compound & space group & theory & result \\
\hline
TiSi$_{3}$C$_{4}$ & P3m1 & GAM & C$_{13}$ 67.63 GPa; C$_{33}$ 449.6 GPa; C$_{44}$ 67.29 GPa; Poisson's ratio ν$_{H}$ in the Hill approximation 0.247; speed of sound (longitudinal, polycrystalline) 10.13 km/s; isotropic aggregate V$_{S}$ 5.876 km/s \\
MoIr$_{2}$Cu & P4/mmm & HSE06 & C$_{13}$ 205.6 GPa; C$_{33}$ 342.2 GPa; C$_{44}$ 160.4 GPa; Poisson's ratio ν$_{H}$ in the Hill approximation 0.288; speed of sound (longitudinal, polycrystalline) 5.256 km/s; isotropic aggregate V$_{S}$ 2.869 km/s \\
MgY$_{2}$HfO$_{6}$ & R$\bar{3}$ & r2SCAN & C$_{13}$ 39.50 GPa; C$_{33}$ 137.6 GPa; C$_{44}$ 51.57 GPa; Poisson's ratio ν$_{H}$ in the Hill approximation 0.246; speed of sound (longitudinal, polycrystalline) 5.836 km/s; isotropic aggregate V$_{S}$ 3.385 km/s \\
Sc$_{3}$Co$_{2}$Ga & P4/mmm & PBEsol & C$_{13}$ 81.67 GPa; C$_{33}$ 137.3 GPa; C$_{44}$ 60.53 GPa; maximum spin magnetic moment on a single atom 0.516 Bohr magnetons; Poisson's ratio ν$_{H}$ in the Hill approximation 0.290; speed of sound (longitudinal, polycrystalline) 5.597 km/s \\